First-principles data

## Sn(NMe2)4 adsorbed on fluorinated rutile SnO2(110), with 4.7 terminal F and 4.7 bridging F per nm², not dissociated, surface concentration 0.78E14 cm-2
r2SCAN+rVV10 results
remark: the gap nearly closes, so it's sensitive to the cell and method; at best metastable, as a reacted form is lower in r2SCAN+rVV10
nonlocal dispersion term of the adsorption energy: -0.76 eV

## HBr adsorbed on the clean m-ZrO<sub>2</sub>(001) surface, coverage 0.93 per nm², reacted: split into Br (on Zr) and H (on O), 1 Br-H bond opened
r2SCAN+rVV10 results
remark: the surface is metastable, as it has a lower form
nonlocal dispersion term of the adsorption energy: -0.22 eV